As measured, MgGeO3 (phase not stated) has a formation enthalpy of -1208.3 kJ/mol, or -2.5046 eV/atom (298 K). According to r²SCAN, rhombohedral MgGeO3 (R-3, No. 148) (R-3 ordered phase, 62% dissimilar pairs) has an enthalpy of formation of -2.2 eV atom⁻¹.
According to HSE06, orthorhombic Ti2Cu3Ni (Cmmm, No. 65) has an enthalpy of formation of 0.1 eV atom⁻¹.
According to r²SCAN, rhombohedral SnCd4S3Se2 (R3m, No. 160) has an enthalpy of formation of -0.6 eV atom⁻¹.
According to PBEsol, monoclinic Sr2YScPd4Zn4 (C2/m, No. 12) has an enthalpy of formation of -0.6 eV atom⁻¹.
At the r²SCAN level, orthorhombic Pb3SiSe (Imma, No. 74) shows an enthalpy of formation of 0.1 eV atom⁻¹.
According to r²SCAN, cubic Cu3Ga (Fm-3m, No. 225) has an enthalpy of formation of -0.1 eV atom⁻¹.
According to r²SCAN, orthorhombic Ir3Ni2GeSi4 (Amm2, No. 38) has an enthalpy of formation of -0.3 eV atom⁻¹.
Experimentally, PdTe (P63/mmc) has a formation enthalpy of -9 kcal/mol, or -0.195 eV/atom (298 K). At the LDA level, PdTe (Fm-3m) shows an enthalpy of formation of -0.3 eV atom⁻¹.